Computed values

| crystal | space group | theory | electronic density of states near the Fermi level (within about 0.2 eV) [states/eV per atom] | near-E$_F$ spin polarization [%] | G$_H$ [GPa] | polycrystalline Young's modulus (Hill) [GPa] | C$_{11}$ [GPa] | C$_{12}$ [GPa] |
|---|---|---|---|---|---|---|---|---|
| Mo$_2$Ru$_3$Ni intermetallic | P-6m2, No. 187 | HSE06 | 0.587 | 1.36 | 107.8 | 284.0 | 439.4 | 212.0 |